Computed values

one HF molecule on free-standing monolayer 1H-WS2 with two S vacancies, one in each face and as close as they can be (in its physisorption well) was studied in r2SCAN+rVV10 (remark: the molecule can also react with the sheet), where its vertical distance from the center of mass (COM) to the sheet's midplane equals 3.32 Å, its in-plane distance from the molecule's centre of mass to the defect centre equals 0.01 Å, its angle between the line from the molecule's F to its H and the normal that points away from the sheet equals 180 degrees, its Bader net charge Q_mol on the molecule equals -0.09 e, its min. r(H_mol···W_sheet) equals 2.92 Å and its F-H bond length in the molecule equals 0.946 Å.
one NH3 molecule on free-standing monolayer h-BN with a four-atom hole (one N and its three neighbours) whose 6 rim atoms are replaced by O (in its physisorption well) was studied in r2SCAN+rVV10, where its vertical distance from the center of mass (COM) to the sheet's midplane equals 2.13 Å, its in-plane distance from the molecule's centre of mass to the defect centre equals 0.60 Å, its angle between the line from the molecule's N to the mean of its H and the normal that points away from the sheet equals 117 degrees, its Bader net charge Q_mol on the molecule equals 0.00 e, its min. r(H_mol···O_sheet) equals 2.37 Å and its min. r(N_mol···B_sheet) equals 3.20 Å.
one H2O molecule on free-standing graphene with a six-atom hole (one ring) whose 6 rim atoms are replaced by N (at the transition state for passing through) was studied in r2SCAN+rVV10, where its vertical distance from the center of mass (COM) to the sheet's midplane equals 0.02 Å, its in-plane distance from the molecule's centre of mass to the defect centre equals 0.01 Å, its acute angle between the line from the molecule's O to the mean of its H and the sheet's normal equals 89 degrees, its Bader net charge Q_mol on the molecule equals -0.03 e, its min. r(H_mol···N_sheet) equals 1.93 Å and its longest O-H bond length in the molecule equals 0.968 Å.
Within r2SCAN+rVV10, one CO2 molecule on a suspended pristine bilayer of hexagonal SiO2 (at the transition state for passing through) is found to have a vertical distance from the center of mass (COM) to the sheet's midplane of 1.11 Å, an acute angle between the molecule's axis and the sheet's normal of 0 degrees, a Bader net charge Q_mol on the molecule of -0.05 e, a shortest distance from the molecule's O to the sheet's O of 2.68 Å, a min. r(C_mol···Si_sheet) of 3.11 Å and a longest C-O bond length in the molecule of 1.175 Å.
one H2O molecule on free-standing monolayer 1H-WSe2 with two Se vacancies, one in each face and as close as they can be (in its physisorption well) was studied in r2SCAN+rVV10 (remark: the molecule can also react with the sheet), where its vertical distance from the center of mass (COM) to the sheet's midplane equals 3.63 Å, its in-plane distance from the molecule's centre of mass to the defect centre equals 0.13 Å, its angle between the line from the molecule's O to the mean of its H and the normal that points away from the sheet equals 117 degrees, its Bader net charge Q_mol on the molecule equals -0.05 e, its min. r(H_mol···W_sheet) equals 3.15 Å and its longest O-H bond length in the molecule equals 0.972 Å.